Simulation summary

RuMo2Se4 [P-1] by DFT-r2SCAN => m*_DOS,e 1.01 m0, electron effective mass in the lightest direction 0.37 m0, effective electron mass mn* in the direction of largest mass 3.55 m0, energy separation to the next conduction band at the CBM 0.54 eV, density of states effective mass of holes mdh 1.38 m0, smallest principal effective mass of holes 0.57 m0